Calculated properties

LC-ωPBE-D3(BJ)/SMD//B3LYP-D4 with no outer waters predicts that the aqueous conversion of [Sr(C4H4O6)(H2O)6] (dodecahedral, singlet, ligand bound by 2 carboxyl O, protonated at alcohol O ×2) to [Sr(C4H4O6)(H2O)5] (dodecahedral, singlet, ligand bound by 2 alcohol OH and 1 carboxyl O, protonated at coordinated alcohol O ×2) (balanced by liquid water; ligand, in any protonation state: L-tartrate) (remark: not checked against measurements) has a standard Gibbs energy change at 25 °C of -13.2 kJ/mol. RPBE at r²SCAN's lattice predicts that a H–vacancy defect pair (H_i–V_F) in calcium fluoride (CaF2) (Fm-3m, no. 225) (charge 0, Td symmetry, local vibrational mode: the only one, 3-fold degenerate) (remark: the H fills the vacancy) has a harmonic wavenumber of 964 cm-1. r²SCAN+rVV10 gives one S atom on isolated single-layer graphene with a 6-atom vacancy of one ring (remark: barely checked against measurements) a binding energy (at its deepest site, against the free atom, positive if bound) of 7.32 eV and an energy relative to an adatom on the pristine sheet (at its deepest site) of -6.75 eV. HSE06 (partly with r²SCAN force constants) + T-matrix and Boltzmann transport predicts that W on a lattice site (W_Si) in diamond cubic silicon (Fd-3m, no. 227) (charge -1, 1 unpaired electron, no free-carrier scattering, 1e20 defects/cm³) (remark: the same calculation in r2SCAN missed its lab check on dopants that give free carriers; leaves out scattering by the defect's spin or reorientation; from a small supercell, whose images affect the defect strongly; the force constants are rough) has a reduction of the lattice thermal conductivity at 300 K of 67 % and an added thermal resistivity at 300 K of 12 m K/kW. r²SCAN predicts that an N vacancy with added 2 F near the interface of SiO2 on GaN(1-100) (0.5 Å into the GaN from interface 1) (remark: one site in one model; one charge is only metastable; the same calculation in HSE06 missed its lab check) has a transition level above valence band of GaN (+1/0) of 2.75 eV. harmonic transition-state theory on r²SCAN+rVV10//rev-vdW-DF2 predicts that the reaction CH3CHCHC* → CH2CHCHC* + H* on Ir(100) (remark: the same calculation in rev-vdW-DF2 missed its lab check on barriers) has a log10 of the forward rate constant in s⁻¹ (200 °C) of 8.2, a log10 of the forward rate constant in s⁻¹ (300 °C) of 9.0, a log10 of the forward rate constant in s⁻¹ (400 °C) of 9.5 and a log10 of the backward rate constant in s⁻¹ (300 °C, per site at unit coverages) of 5.3. r²SCAN gives Ir on Ga's site in zinc-blende GaP (F-43m) (remark: this charge state isn't settled) a distance from the Ir atom to its nearest neighbour, P (charge -2) of 2.28 Å and a displacement of the Ir atom from the lattice site (charge -2) of 0.17 Å. r²SCAN predicts that a Zn atom (bonded to 3 O and 1 H; to 4 O without the defect; 1.62 Å from the defect) at interstitial H (charge -1; as H on metal; nearest metals Zn at 1.6 Å, Zn at 1.6 Å, Ga at 3.0 Å, Zn at 3.5 Å and Zn at 3.6 Å) in amorphous oxide of Ga and Zn in the atomic ratio 1:2 (remark: such values missed their lab check; a learned potential made the glass; usually not the lowest form at this charge; includes a lasting rearrangement of the glass) has a quadrupole coupling C_Q of ⁶⁷Zn of 33.5 MHz and a field-gradient asymmetry η of 0.20. LAK on r²SCAN geometries predicts that an O atom (bonded to 3 Ga; 2.91 Å from the defect) at an O vacancy holding two H (charge 0; as two H on metals; the missing O was bonded to 3 Ga; nearest metals Ga at 1.8 Å, Ga at 2.1 Å, Ga at 2.2 Å, Ga at 3.1 Å and Zn at 3.4 Å) in amorphous oxide of Ga and Zn in the atomic ratio 5:1 (remark: such values missed their lab check; a learned potential made the glass) has a quadrupole coupling C_Q of ¹⁷O of 4.47 MHz. r²SCAN+rVV10 predicts that the Rh(111)/wz-Ga0.67Sc0.33N(0001)/Rh(111) heterostructure under short-circuit conditions (8 cation planes thick, ordered alloy with zigzag chains of the rarer cation, fcc Rh strained to fit the film, abrupt single-domain model) (remark: the same calculation in HSE06 missed its lab check) has an electron barrier (interface that the polarization points away from) of 1.89 eV, an electron barrier (interface that the polarization points toward) of 2.18 eV, a hole barrier (interface that the polarization points away from) of 1.60 eV and a hole barrier (interface that the polarization points toward) of 1.32 eV. harmonic transition-state theory on rev-vdW-DF2 predicts that the reaction SiH2Cl2* → SiH2Cl* + Cl* on Si-terminated IrSi(011) (axes b < a < c) precovered with 8.9 Cl per nm² (1.57 nm² cell) (remark: this method missed its lab check on clean surfaces' barriers; the layer rearranges into a higher form than its reference, and a lower one may exist) has a log10 of the forward rate constant in s⁻¹ (200 °C) of 3.2, a log10 of the forward rate constant in s⁻¹ (300 °C) of 4.6, a log10 of the forward rate constant in s⁻¹ (400 °C) of 5.5, a log10 of the backward rate constant in s⁻¹ (300 °C, per site at unit coverages) of 6.0 and a log10 of the reaction probability per collision from the gas (300 °C, if the layer doesn't block it) of -8.9. HSE06 gives a Pd-on-Al substitution (Pd_Al) in Al1 As8 Ga7 (F-43m, no. 216) (an ordered alloy) a zero phonon line (electron capture at charge 0) of 0.88 eV, a relaxation energy (electron capture at charge 0) of 0.10 eV, a mean phonon energy (electron capture at charge 0) of 24 meV, a lower bound on the Huang Rhys factor (electron capture at charge 0) of 4.2, a classical barrier to nonradiative capture (electron capture at charge 0) of 1.47 eV and an emission peak if radiative (electron capture at charge 0) of 0.77 eV. DD-PBE0 + transition-state theory with r²SCAN prefactors gives interstitial H in a non-crystalline In-Sn-Zn mixed oxide (In:Sn:Zn = 1:1:1 by moles of metal) (mean over sites) (remark: a learned potential made the glass; not checked against measurements; leaves out hops that are too fast for the theory, which lowers the mean) a log10 of the lowest-barrier hop's rate per second (charge +1, the proton moves to another O, at 100 °C) of 4.2, a log10 of the lowest-barrier hop's rate per second (charge +1, the proton moves to another O, at 250 °C) of 6.7 and a log10 of the lowest-barrier hop's rate per second (charge +1, the proton moves to another O, at 400 °C) of 8.2. HSE06 gives dangling bond on a germanium atom with two Ge and one O nearest neighbors, in the vicinity of the GeO2/Ge(001) interface (0.9 Å into the Ge from interface 1, total charge 0, reaction: Ge• + HF → Ge-F + H) (remark: one path at one site in one model; not checked against measurements) an energy of the initial state relative to the neutral dangling bond alone and HF in the gas of 0.04 eV and a reaction energy from separated reactants to separated products of 1.43 eV. HSE06 (partly with r²SCAN force constants) + T-matrix and Boltzmann transport predicts that interstitial Mg (Mg_i) in monoclinic hafnium oxide (P2_1/c, no. 14) (charge +2, no free-carrier scattering, 1e20 defects/cm³) (remark: the same calculation in r2SCAN missed its lab check on dopants that give free carriers; the defect's scattering is probably a little low; the host's anharmonic force constants fit less well than usual) has a mean phonon-defect scattering rate from the force-constant change alone (1.5 THz) of 3.1 ns⁻¹, a mean phonon-defect scattering rate from the force-constant change alone (2 THz) of 11 ns⁻¹, a mean phonon-defect scattering rate from the force-constant change alone (3 THz) of 70 ns⁻¹, a mean phonon-defect scattering rate from the force-constant change alone (4 THz) of 79 ns⁻¹, a mean phonon-defect scattering rate from the force-constant change alone (6 THz) of 120 ns⁻¹ and a mean phonon-defect scattering rate from the force-constant change alone (8 THz) of 95 ns⁻¹. PBEsol on r²SCAN geometries gives scandium interstitial in methylated silica glass (SiCOH) with two methyls per three silicon atoms (charge 0, mean over cells' lowest sites) (remark: not checked against measurements; the glass is a bond-switching model) a solution energy (against bulk Sc) of 1.20 eV and a solution energy (against a free Sc atom) of -3.34 eV. PBEsol ΔSCF on r²SCAN+rVV10 geometries gives an N atom (in C16H41N4Ta; bonded to 2 C and Ta) of reacted Ta(NtBu)(NEt2)3 (turned into C16H41N4Ta (with H2 from the slab, on O)) on am-Al2O3 with a surface OH concentration of 7.2 per nm² (coverage 0.45 per nm²) (remark: not checked against measurements; one small patch, and a learned potential made the glass; the surface is metastable, as it has a lower form; other products may be lower) a core-level N 1s binding-energy shift (relative to N bonded to 2 C and Ta in gaseous Ta(NtBu)(NEt2)3) of 0.72 eV. BEEF-vdW on rev-vdW-DF2 geometries predicts that an ordered monolayer of the carboxylic acid C12H24O2 (R-COOH → RCOO* + ½ H2, R = undecyl) on bare Pt(111) (3.75 molecules per nm², 1 per cell) (remark: not checked against measurements) has a reaction energy per molecule (from the uncoated surface and the gas, negative if favourable) of -0.69 eV and a work function of the uncoated surface of 5.92 eV. ωB97X-D3(BJ) gives an intermediate of the gas-phase ligand exchange Ti(N(CH3)2)2Cl2 + BH3 → TiH(N(CH3)2)Cl2 + BH2N(CH3)2 (singlet, with both the old and the new bonds) a Ti-N distance (bond that the reaction breaks) of 2.12 Å, a Ti-N Mayer bond order (bond that the reaction breaks) of 0.48, a B-H distance (bond that the reaction breaks) of 1.26 Å, a B-H Mayer bond order (bond that the reaction breaks) of 0.71, a Ti-H distance (bond that the reaction forms) of 2.02 Å and a Ti-H Mayer bond order (bond that the reaction forms) of 0.21. B3LYP-D4/C-PCM gives the intermediate in the aqueous cleavage of the Si-H bond of SiH2(GeH3)-H (a cluster model of SiGe) by water (helped by NH3) (3 further explicit waters, etchant at 1 mol/L, associative path; at this point: adduct) a Si-H distance (bond to the leaving group) of 1.486 Å, a Si-O distance (new bond) of 1.835 Å and an angle between the new bond and the bond to the leaving group of 89 degrees. r²SCAN on r²SCAN+rVV10 geometries predicts that the adsorbed product of the step O-H* + O-ZnEt* → (O)2Zn* + C2H6 (earlier: ZnEt2 binds at O-H and loses Et as C2H6) on am-InGaZnO4 with a surface OH concentration of 6.9 per nm² (coverage 0.86 per nm²) (remark: one small patch, and a learned potential made the glass; the surface is metastable, as it has a lower form; the product may have lower forms) has a shift of the vacuum level by the adsorbate (relative to the adsorbate-free surface) of 0.38 eV. HSE06 on r²SCAN geometries predicts that an O atom (neighbours Zn at 1.90 Å (which has 4 O), In at 2.14 Å (5 O), In at 2.17 Å (6 O), In at 2.48 Å (7 O); 3.91 Å from the defect) at an O vacancy holding one H (charge -1; as H on metal; the missing O was bonded to 3 In; nearest metals In at 1.9 Å, In at 2.0 Å, In at 3.4 Å, In at 3.5 Å and Zn at 3.5 Å) in amorphous In-Zn oxide (In:Zn = 5:1) (remark: such values missed their lab check; a learned potential made the glass; it may ionize in a larger cell; metals trap two of the electrons, and in HSE06 such forms are almost never as stable as charge +1) has a quadrupole coupling C_Q of ¹⁷O of 2.79 MHz and a field-gradient asymmetry η of 0.29. r²SCAN+rVV10 predicts that tetragonal (P42/nmc) ZrO2 with Al on 12.5% of the cation sites and compensating vacancies on 3.12% of the O sites, with the dopants clustered on neighbouring sites (stress-free, Zr28Al4O62 cell) (remark: this method missed its lab check) has a mean static permittivity (at fixed strain) of 35.4, a lowest principal static permittivity (at fixed strain) of 19.6, a middle principal static permittivity (at fixed strain) of 35.3 and a highest principal static permittivity (at fixed strain) of 51.3. B3LYP-D4/C-PCM predicts that the second intermediate in the aqueous cleavage of the Si-N bond of Si(NHSiH3)2(NH2)-NHSiH3 (a cluster model of silicon nitride) by HF with HCl (3 further explicit waters, etchant at 1 mol/L, its parts already together, associative path; at this point: adduct) has a Si-N distance (bond to the leaving group) of 1.720 Å, a Si-F distance (new bond) of 1.731 Å and an angle between the new bond and the bond to the leaving group of 90 degrees.